Simulation summary

Formula & Symmetry & Theory & 3d orbital population per Fe atom (occupied states) & Occupied Fe 3d band center relative to the Fermi level [eV] & 3d orbital population per Co atom (occupied states) & Occupied Co 3d band center relative to the Fermi level [eV] & 5d orbital population per Pt atom (occupied states) & Occupied Pt 5d band center relative to the Fermi level [eV] \\
\hline
Fe3Co4Pt & P4/mmm & DFT-r2SCAN & 6.7 & -3.27 & 7.8 & -2.74 & 9.0 & -4.19 \\